Calculated properties

With strained cells' levels (r²SCAN, without spin-orbit coupling), we obtain for Ga4GeSb2Se in #121 a holes' deformation potential of 1.8 eV.

Calculations on BaPo in Fm-3m with strained cells' levels (r²SCAN, without spin-orbit coupling) yield a holes' deformation potential of 1.6 eV.